V_O with added S near the a-Al2O3/a-InGa3Zn2O8 interface, 0.7 Å deep in a-Al2O3, measured from interface 1 by TASK (remark: one site in one model; includes a wider rearrangement of the stack; an unsure charge correction; its depth differs with its charge; the same calculation in HSE06 missed its lab check) -> +2/0 trap level above the valence band edge of amorphous InGa3Zn2O8 1.52 eV
H interstitial near the amorphous HfO2/amorphous InGa3Zn2O8 interface, distance to interface 2 = 0.9 Å, in a-InGa3Zn2O8, CN(O) = 1 at q = +1, CN(Hf) = 1 and CN(Zn) = 2 at q = -1 by r2SCAN meta-GGA (remark: one site in one model; one charge is only metastable; the glass itself may hold the carrier; the same calculation in HSE06 missed its lab check) -> +1/-1 trap level above the valence band edge of amorphous InGa3Zn2O8 2.59 eV